Computed values

Within r²SCAN shifted to the HSE06 gap, Ca2AlGeP in P2_1/m is found to have a calculated onset energy in excess of the band gap Eg of 0.80 eV, a direct-transition absorption onset at α = 10 × 10⁴ cm⁻¹ of 1.86 eV, a direct-transition absorption coefficient α(589 nm) of 22 per μm and a limiting efficiency of a 0.5-micrometre-thick solar cell based on the direct absorption spectrum of 7.9 %.
Within r²SCAN+rVV10 shifted to the HSE06 gap, Rb3PrSm2Te6 in C2/m (remark: 4f levels left out) is found to have a calculated onset energy in excess of the band gap Eg of 0.77 eV, a direct-transition absorption onset at α = 10 × 10⁴ cm⁻¹ of 2.80 eV, a direct-transition absorption coefficient α(589 nm) of 0.00 per μm and a limiting efficiency of a 0.5-micrometre-thick solar cell based on the direct absorption spectrum of 6.3 %.
Within r²SCAN shifted to the HSE06 gap, Bi2MgRuO6 in P2_1/c is found to have a calculated onset energy in excess of the band gap Eg of 0.10 eV, a direct-transition absorption onset at α = 10 × 10⁴ cm⁻¹ of 2.31 eV, a direct-transition absorption coefficient α(589 nm) of 0.00 per μm and a limiting efficiency of a 0.5-micrometre-thick solar cell based on the direct absorption spectrum of 17.1 %.
Ca4N2Te in Cmcm was studied in r²SCAN shifted to the HSE06 gap, where its calculated onset energy in excess of the band gap Eg equals 0.15 eV, its direct-transition absorption onset at α = 10 × 10⁴ cm⁻¹ equals 2.26 eV, its direct-transition absorption coefficient α(589 nm) equals 7.2 per μm and its limiting efficiency of a 0.5-micrometre-thick solar cell based on the direct absorption spectrum equals 25.7 %.
Within r²SCAN+U shifted to the HSE06 gap, MnVO4 in Cmcm is found to have a calculated onset energy in excess of the band gap Eg of 1.07 eV, a direct-transition absorption onset at α = 10 × 10⁴ cm⁻¹ of 3.65 eV, a direct-transition absorption coefficient α(589 nm) of 0.26 per μm and a limiting efficiency of a 0.5-micrometre-thick solar cell based on the direct absorption spectrum of 9.6 %.
Within r²SCAN+rVV10 shifted to the HSE06 gap, RbK3Na2As2 in P3m1 is found to have a calculated onset energy in excess of the band gap Eg of 0.22 eV, a direct-transition absorption onset at α = 10 × 10⁴ cm⁻¹ of 2.06 eV, a direct-transition absorption coefficient α(589 nm) of 11 per μm and a limiting efficiency of a 0.5-micrometre-thick solar cell based on the direct absorption spectrum of 21.4 %.
Mn3Cr3Nb2O16 in P1 was studied in r²SCAN+U shifted to the HSE06 gap, where its calculated onset energy in excess of the band gap Eg equals 0.14 eV, its direct-transition absorption onset at α = 10 × 10⁴ cm⁻¹ equals 2.18 eV, its direct-transition absorption coefficient α(589 nm) equals 4.5 per μm and its limiting efficiency of a 0.5-micrometre-thick solar cell based on the direct absorption spectrum equals 20.3 %.
CsNaCd3O4 in Cm was studied in r²SCAN shifted to the HSE06 gap, where its calculated onset energy in excess of the band gap Eg equals 0.04 eV, its direct-transition absorption onset at α = 10 × 10⁴ cm⁻¹ equals 2.76 eV, its direct-transition absorption coefficient α(589 nm) equals 2.5 per μm and its limiting efficiency of a 0.5-micrometre-thick solar cell based on the direct absorption spectrum equals 21.8 %.
Within r²SCAN+rVV10 shifted to the HSE06 gap, Ba2CeBr8 in C2/m is found to have a calculated onset energy in excess of the band gap Eg of 0.33 eV, a direct-transition absorption onset at α = 10 × 10⁴ cm⁻¹ of 2.77 eV, a direct-transition absorption coefficient α(589 nm) of 0.00 per μm and a limiting efficiency of a 0.5-micrometre-thick solar cell based on the direct absorption spectrum of 12.8 %.
tetragonal silver(I,III) oxide was studied in r²SCAN shifted to the HSE06 gap, where its calculated onset energy in excess of the band gap Eg equals 0.19 eV, its direct-transition absorption onset at α = 10 × 10⁴ cm⁻¹ equals 1.18 eV, its direct-transition absorption coefficient α(589 nm) equals 38 per μm and its limiting efficiency of a 0.5-micrometre-thick solar cell based on the direct absorption spectrum equals 25.8 %.
ordered Hg0.5Cd0.5At2 in P-4m2 was studied in r²SCAN+rVV10 shifted to the HSE06 gap, where its calculated onset energy in excess of the band gap Eg equals 0.05 eV, its direct-transition absorption onset at α = 10 × 10⁴ cm⁻¹ equals 2.65 eV, its direct-transition absorption coefficient α(589 nm) equals 4.3 per μm and its limiting efficiency of a 0.5-micrometre-thick solar cell based on the direct absorption spectrum equals 29.3 %.
Within r²SCAN+rVV10 shifted to the HSE06 gap, C12H17ClN3O6 in Fdd2 is found to have a calculated onset energy in excess of the band gap Eg of 0.02 eV, a direct-transition absorption onset at α = 10 × 10⁴ cm⁻¹ of 2.18 eV, a direct-transition absorption coefficient α(589 nm) of 0.00 per μm and a limiting efficiency of a 0.5-micrometre-thick solar cell based on the direct absorption spectrum of 8.2 %.
Within r²SCAN+rVV10 shifted to the HSE06 gap, Tl3Re2OBr10 in I4/mmm is found to have a calculated onset energy in excess of the band gap Eg of 0.46 eV, a direct-transition absorption onset at α = 10 × 10⁴ cm⁻¹ of 1.51 eV, a direct-transition absorption coefficient α(589 nm) of 0.99 per μm and a limiting efficiency of a 0.5-micrometre-thick solar cell based on the direct absorption spectrum of 17.2 %.
Within r²SCAN shifted to the HSE06 gap, LiAgIn2S4 in I-4 is found to have a calculated onset energy in excess of the band gap Eg of 0.02 eV, a direct-transition absorption onset at α = 10 × 10⁴ cm⁻¹ of 3.40 eV, a direct-transition absorption coefficient α(589 nm) of 0.00 per μm and a limiting efficiency of a 0.5-micrometre-thick solar cell based on the direct absorption spectrum of 14.3 %.
KLiTlBi in R3m was studied in r²SCAN+rVV10 shifted to the HSE06 gap, where its calculated onset energy in excess of the band gap Eg equals 0.93 eV, its direct-transition absorption onset at α = 10 × 10⁴ cm⁻¹ equals 1.24 eV, its direct-transition absorption coefficient α(589 nm) equals 39 per μm and its limiting efficiency of a 0.5-micrometre-thick solar cell based on the direct absorption spectrum equals 2.2 %.
Within r²SCAN shifted to the HSE06 gap, LaGdCu2O2Te2 in P4mm is found to have a calculated onset energy in excess of the band gap Eg of 0.17 eV, a direct-transition absorption onset at α = 10 × 10⁴ cm⁻¹ of 3.15 eV, a direct-transition absorption coefficient α(589 nm) of 0.00 per μm and a limiting efficiency of a 0.5-micrometre-thick solar cell based on the direct absorption spectrum of 15.8 %.